Simulation summary

Task: estimate the r2SCAN meta-GGA result for Hg_Ag in KAgF₆ (R3̄m) (on 1 of 4 sublattice sites) (remark: doubtful: two programs disagree under PBEsol).
Answer: substitutional energy 1.2 eV

Q: What does PET-OMat-S (machine-learned potential) give for Zr_Hf in Ca₂HfO₄ (Pbam) (on 1 of 4 sublattice sites)?
A: The substitutional energy is 0.4 eV.

Q: What does vdW-DF3-opt1 give for In_Ag (site 1 of 4) in Ag₄Cu₃Al (R3m) (on 1 of 16 sublattice sites) (remark: doubtful: it includes the strain energy of another functional's geometry)?
A: The substitutional energy is -0.2 eV.

Q: What does rVV10 give for P_S (site 3 of 4) in WSnS₄ (P3̄m1) (on 1 of 24 sublattice sites)?
A: The substitutional energy is 1.5 eV.

Q: What does vdW-DF3-opt2 give for Pb_Ga in Ta₁₀Ga₆C (P3̄1m) (on 1 of 12 sublattice sites) (remark: doubtful: it includes the strain energy of another functional's geometry)?
A: The substitutional energy is 2.3 eV.

Task: estimate the HSE06 hybrid DFT result for As substituting for P in Ta4CoP (I422) (1 in 4) (remark: doubtful: it includes the strain energy of another functional's geometry).
Answer: substitutional energy 1.1 eV

Q: What does GGA-PBEsol give for Al substituting for In (site 3 of 3) in Sc4In3N7 (Imm2) (1 in 6)?
A: The substitutional energy is -2.6 eV.

Task: estimate the rev-vdW-DF2 result for W_Mo in MoCu (P4/mmm) (on 1 of 16 sublattice sites) (remark: doubtful: it includes the strain energy of another functional's geometry).
Answer: substitutional energy 0.3 eV